Calculated properties

r²SCAN predicts that the (100) surface plane of RuNiGeSi (P2_1) (9.3 Å slab) has a vacuum work function of 4.37 eV.
HISS gives the (110) surface plane of intermetallic MgTaIrZn (F-43m) (17.7 Å slab) a vacuum work function of 4.42 eV.
HSE predicts that the (110) surface plane of intermetallic MgScCuZn (F-43m) (6.8 Å slab) has a vacuum work function of 3.82 eV.
r2SCAN+rVV10 gives the (001) surface of Fe2IrRh6 (C2/m) (19.3 Å film) a vacuum work function of 5.07 eV.
GGA-PBEsol predicts that the (001) surface of Ti3Nb2C4 (C2/m) (19.6 Å film) has a vacuum work function of 3.49 eV.
GGA-PBEsol gives the (100) surface of AlB2As3 (I-4m2) (8.9 Å film) (remark: doubtful) a vacuum work function of 4.74 eV.
GGA-PBEsol gives the (110) surface plane of intermetallic TiCoAgAl (P4mm) (12.1 Å slab) a vacuum work function of 4.34 eV.
GGA-PBEsol gives the (110) surface plane of intermetallic Mn4CoAl5 (P4/mmm) (5.8 Å slab) a vacuum work function of 4.66 eV.
LDA+SOC gives the (001) surface plane of intermetallic Pt2Cu (I4/mmm) (5.6 Å slab) a vacuum work function of 6.02 eV.
r²SCAN predicts that a slab cut parallel to the (10-10) plane of intermetallic TaAu5 (~13 Å thick ({11-20} of the parent hexagonal lattice), outermost Au replaced by Pd) has a vacuum work function of 4.55 eV.
r2SCAN+rVV10 predicts that the (100) surface plane of V8N (vanadium nitride) (P4_2/mnm) (12.9 Å slab) has a vacuum work function of 4.86 eV.
DFT-LDA gives the (110) surface plane of intermetallic V2CrMn (Fm-3m) (8.1 Å slab) a vacuum work function of 4.99 eV.
rMS-RPBEl gives the (100) surface plane of LaOsGe3 (lanthanum osmium germanide) (I4mm) (8.8 Å slab) a vacuum work function of 4.07 eV.
optPBE-vdW gives the (100) surface plane of NpCuPO (P4/nmm) (7.4 Å slab) a vacuum work function of 4.03 eV.
r²SCAN predicts that the (110) surface plane of intermetallic MoRu2Al (P4/mmm) (4.2 Å slab) has a vacuum work function of 4.80 eV.
GGA-PBEsol gives the (001) surface plane of Y3Ge2Si2 (C2/m) (13.4 Å slab) a vacuum work function of 3.09 eV.
HISS gives the (10-11) surface of Au4InGa2 (R-3m) (7.3 Å film) a vacuum work function of 4.62 eV.
GGA-PBEsol predicts that the (001) surface plane of intermetallic Sc6Ag5Sn (Immm) (14.4 Å slab) has a vacuum work function of 3.72 eV.
HSE gives the (10-10) surface plane of intermetallic Fe6Co5Ni (P-3m1) (10.3 Å slab) a vacuum work function of 4.03 eV.
r²SCAN gives the (001) surface plane of Nb3Ga2C (niobium gallium carbide) (P4_132) (5.3 Å slab) a vacuum work function of 3.72 eV.
r2SCAN+SOC gives the (110) surface plane of intermetallic Ti3Ru (P4/mmm) (6.4 Å slab) a vacuum work function of 4.27 eV.
WC gives the (110) surface plane of intermetallic CoAgAl2 (Fm-3m) (8.5 Å slab) a vacuum work function of 4.53 eV.
HISS gives the (100) surface plane of intermetallic Ag7Cu2 (P-1) (19.2 Å slab) (remark: doubtful: a label or description may not fit the structure that was computed) a vacuum work function of 4.05 eV.
GGA-PBEsol gives the (11-20) surface plane of InAl2BAs4 (R3m) (5.9 Å slab) a vacuum work function of 4.66 eV.
GGA-PBEsol predicts that the (100) surface plane of intermetallic Ti4NiBi2 (I4/mcm) (10.5 Å slab) has a vacuum work function of 4.18 eV.
HSE gives the (110) surface plane of ordered Ba0.5Ca0.5Au (Fm-3m) (8.0 Å slab) a vacuum work function of 2.45 eV.
r²SCAN predicts that the (110) surface plane of intermetallic Hf4MoPd (P4/mmm) (4.7 Å slab) has a vacuum work function of 4.11 eV.
BEEF-vdW gives the (100) surface plane of intermetallic PdAu4Ag3 (I4/mmm) (10.1 Å slab) a vacuum work function of 4.95 eV.
r²SCAN gives the (11-20) surface plane of intermetallic Ru5RhPt2 (P3m1) (5.4 Å slab) a vacuum work function of 4.73 eV.
GGA-PBEsol gives the (110) surface of PdNiCu (I4mm) (5.6 Å film) a vacuum work function of 5.00 eV.
HSE gives the (10-10) surface of HfAuAl (P-62m) (11.7 Å film) a vacuum work function of 3.92 eV.
r²SCAN gives the (100) surface of CaNbIr2Al (I-4m2) (8.3 Å film) a vacuum work function of 3.80 eV.